Computed values

HISS predicts that a Ga dangling bond (backed by three N) with added H near the interface of SiO2 on the polar faces of Al0.25Ga0.75N (0.6 Å into the Al0.25Ga0.75N from interface 1, the metal face, (0001), of Al0.25Ga0.75N against SiO2) (remark: one site in one model; a lower structure may be missing; a form with H as a separate proton is probably lower; not checked against measurements) has a binding energy (positive if bound) relative to a free H atom (charge 0 before and after) of 3.46 eV and a binding energy (positive if bound) relative to a free H atom (Fermi level at the VBM of Al0.25Ga0.75N) of -0.12 eV.